DFT results

Ho2MgO4 in Fd-3m | HSE06 | density 7.04 g/cm³ | energy above competing phases 173 meV/atom
La3Cu3Bi4 in I-43d | r²SCAN | density 9.36 g/cm³ | cohesive energy 4.02 eV/atom
CuBSeS in Cc | r²SCAN | density 4.99 g/cm³ | energy above competing phases 35 meV/atom | cohesive energy 4.19 eV/atom
K2GeTe4 in P21/c | r²SCAN | density 4.08 g/cm³ | energy above competing phases -7 meV/atom | cohesive energy 2.77 eV/atom; vs experimental value: K2GeTe4 (monoclinic): density 4.23 g/cm³ (directly measured)
Zr2AlSi2 in Immm | r²SCAN | density 5.14 g/cm³ | energy above competing phases 4 meV/atom | cohesive energy 5.65 eV/atom | states at Fermi level 0.41 per eV per atom
CuGeAsS in Pmn21 | r2SCAN+rVV10 | density 5.09 g/cm³ | energy above competing phases -15 meV/atom | cohesive energy 3.84 eV/atom
Li3W2N5 in I41 | r²SCAN | density 5.62 g/cm³ | energy above competing phases 124 meV/atom | cohesive energy 5.11 eV/atom
SrCu4Si in P-6m2 | r²SCAN | density 6.42 g/cm³ | cohesive energy 3.80 eV/atom | states at Fermi level 0.523 per eV per atom
MnAm2N3 in Immm | r²SCAN | density 12.12 g/cm³ | energy above competing phases -49 meV/atom | cohesive energy 4.81 eV/atom | states at Fermi level 0.76 per eV per atom
In2SiTe in I-42d | r2SCAN+rVV10 | density 5.07 g/cm³ | energy above competing phases 80 meV/atom | cohesive energy 3.28 eV/atom
HgCdPCl in Pmma | r2SCAN+rVV10 | density 5.74 g/cm³ | energy above competing phases 52 meV/atom | cohesive energy 2.29 eV/atom
LaCu2Bi2 in P4/nmm, spin polarisation off | r2SCAN+rVV10 | density 9.67 g/cm³ | cohesive energy 3.87 eV/atom | states at Fermi level 0.27 per eV per atom
Sc2C (discandium carbide) in P-3m1 | r2SCAN+rVV10 | density 3.15 g/cm³ | energy above competing phases 27 meV/atom | cohesive energy 5.94 eV/atom | states at Fermi level 0.44 per eV per atom
Ca5Ge3 in I4/mcm | r2SCAN+rVV10 | density 3.21 g/cm³ | energy above competing phases 2 meV/atom | cohesive energy 3.65 eV/atom | states at Fermi level 0.25 per eV per atom; vs experimental value: density 3.16 g/cm³ (Cr5B3 type, single crystal, X-ray density)
ZrFeSi2 in Cmce | r²SCAN | density 5.88 g/cm³ | energy above competing phases 32 meV/atom | cohesive energy 5.53 eV/atom | states at Fermi level 0.46 per eV per atom
Cu8Ga7SbO16 in Cm, spin polarisation off | r2SCANh | density 6.30 g/cm³
LiBa2ReN4 in P21/m | r²SCAN | density 6.30 g/cm³ | energy above competing phases -133 meV/atom | cohesive energy 5.02 eV/atom
Ba6AgO2 in C2/c | r2SCAN+rVV10 | density 3.98 g/cm³ | energy above competing phases 55 meV/atom | cohesive energy 3.73 eV/atom | states at Fermi level 0.38 per eV per atom
CrHf7O16 in P1 | MS2 | density 9.69 g/cm³
chalcopyrite magnesium silicon phosphide | r²SCAN | density 2.28 g/cm³ | energy above competing phases -77 meV/atom | cohesive energy 3.81 eV/atom; vs experimental value: density 2.3 g/cm³ (chalcopyrite, 298 K, X-ray)
Co7Pt in P-6m2 | r²SCAN | density 11.10 g/cm³ | energy above competing phases 43 meV/atom | cohesive energy 4.86 eV/atom | states at Fermi level 0.76 per eV per atom
ZrZnIn in Cmmm | r²SCAN | density 7.67 g/cm³ | energy above competing phases 23 meV/atom | cohesive energy 3.55 eV/atom | states at Fermi level 0.41 per eV per atom
Rb2TiO3 (rubidium metatitanate) in Cmce | r²SCAN | density 3.71 g/cm³ | energy above competing phases 6 meV/atom | cohesive energy 5.06 eV/atom
Na2Y2(PO4)2(SO4) in Cc | r²SCAN | density 3.06 g/cm³ | energy above competing phases 77 meV/atom | cohesive energy 5.59 eV/atom
L12 ScGa3 | r²SCAN | density 6.24 g/cm³ | energy above competing phases -45 meV/atom | cohesive energy 3.65 eV/atom | states at Fermi level 0.43 per eV per atom
Rb2Sc2B2TeO10 in P21/c | r²SCAN | density 4.57 g/cm³ | energy above competing phases 79 meV/atom | cohesive energy 5.59 eV/atom
Ba3Te4O11 in P-1 | r2SCAN+rVV10 | density 5.60 g/cm³ | energy above competing phases -12 meV/atom | cohesive energy 4.67 eV/atom
ZrTa3N6 in P21/m | r²SCAN | density 10.88 g/cm³ | energy above competing phases 26 meV/atom | cohesive energy 7.18 eV/atom | states at Fermi level 0.17 per eV per atom
CuHg2BSe4 in I-42m | r2SCAN+rVV10 | density 7.36 g/cm³ | energy above competing phases 78 meV/atom | cohesive energy 3.00 eV/atom
TiWB2 in Amm2 | r²SCAN | density 10.28 g/cm³ | energy above competing phases 12 meV/atom | cohesive energy 7.07 eV/atom | states at Fermi level 0.18 per eV per atom
ScWO4 in P2/c | r2SCAN+U | density 7.08 g/cm³
RbBS2 in R-3c | r²SCAN | density 2.42 g/cm³ | energy above competing phases -44 meV/atom | cohesive energy 4.22 eV/atom